Crystal	Symmetry	System	Method	Remark	Result
ordered Ba0.5Sr0.5Co2P4	P4/mmm, no. 123	ε_biax = +2% in the (001) plane	GGA-PBEsol	doubtful	strain energy 8.634 meV atom⁻¹
wurtzite indium antimonide	-	under +2.25% shear between [11-20] and [0001]	PET-MAD-S 1.6 (machine-learned potential)	-	strain energy 0.928 meV atom⁻¹; σ_shear 0.369 GPa
SrCu2O2	I4_1/amd, no. 141	ε_biax = -1% in the (100) plane	rigid-ion Morse (force field)	-	strain energy 1.646 meV atom⁻¹; average of the two in-plane principal stresses (tension taken as positive) -1.988 GPa
ordered MgSi0.5Ge0.5O3	P1, no. 1	-1.5% uniaxial strain parallel to [001]	rigid-ion Morse (force field)	doubtful: it relaxed to a cell whose proportions differ from the given one's by over 8%	strain energy 1.100 meV atom⁻¹; uniaxial stress (tension positive) -2.217 GPa